- Ti2NbBi [P4/mmm, No. 123]: r²SCAN Fermi-level DOS projected onto Ti 3d orbitals (per eV per Ti atom) 1.00, Fermi-level DOS projected onto Nb 4d orbitals (per eV per Nb atom) 0.55, Fermi-level DOS projected onto Bi 6s orbitals (per eV per Bi atom) 0.028, Fermi-level DOS projected onto Bi 6p orbitals (per eV per Bi atom) 0.14